Calculated properties

We ran PBE+D3(BJ) on Zn2SbBr [R3m] and found that its formation energy per atom is -0.2 eV atom⁻¹.

When D019 Ti3Sn [P63/mmc] is calculated with DFT-PBE, the formation energy per atom is -0.3 eV atom⁻¹.

We ran PET-OMat-S (machine-learned potential) on Sc5Al2N7 [C2/m] and found that its formation energy per atom is -1.7 eV atom⁻¹.

In the lab, FeSb2 (Pnnm) shows a formation enthalpy of -15.1 kJ/mol (298 K). When FeSb2 [Pa-3] is calculated with DFT (LDA) (remark: doubtful: it includes the strain energy of another functional's geometry), the formation energy per atom is 0.2 eV atom⁻¹.

We ran DFT-PBE on Hf2Nb3N5 [P-6m2] (remark: doubtful: it includes the strain energy of another functional's geometry) and found that its formation energy per atom is -1.4 eV atom⁻¹.

When InB5N6 [P-6m2] is calculated with DFT (LDA) (remark: doubtful: it includes the strain energy of another functional's geometry), the formation energy per atom is 0.2 eV atom⁻¹.

When Al3AsSb2 [Imm2] is calculated with WC (remark: doubtful: it includes the strain energy of another functional's geometry), the formation energy per atom is -0.2 eV atom⁻¹.

When PtIrNi2Si4 [Pm] is calculated with DFT-r2SCAN (remark: doubtful: it includes the strain energy of another functional's geometry), the formation energy per atom is -0.6 eV atom⁻¹.

Experiment gives Pb3SO6 (P21/m) a formation enthalpy of -334.4 kcal/mol (298 K). We ran MACE-MPA-0 (machine-learned potential) on Pb3SO6 [P21/m] (remark: doubtful: it includes the strain energy of another functional's geometry) and found that its formation energy per atom is -1.5 eV atom⁻¹.

When Nb2MoVO8 [Cmm2] is calculated with DFT-r2SCAN (remark: not the ground state; doubtful), the formation energy per atom is -2.6 eV atom⁻¹.

We ran SevenNet-l3i5 (machine-learned potential) on ordered Al0.5Ga0.5P [P4/mmm] and found that its formation energy per atom is -0.2 eV atom⁻¹.

We ran DFT-PBEsol on KLaSn2Te6 [P4/mmm] and found that its formation energy per atom is -0.5 eV atom⁻¹.

When CsAuC2N2 [R-3] is calculated with LAK (remark: doubtful: it includes the strain energy of another functional's geometry), the formation energy per atom is -0.3 eV atom⁻¹.

We ran DFT-PBEsol on In2Sb2AlP5 [Cm] and found that its formation energy per atom is 0.1 eV atom⁻¹.

When ZrV2W3 [Cmmm] is calculated with SevenNet-l3i5 (machine-learned potential), the formation energy per atom is 0.0 eV atom⁻¹.

We ran WC on BaMn4O8 [R-3m] and found that its formation energy per atom is -2.2 eV atom⁻¹.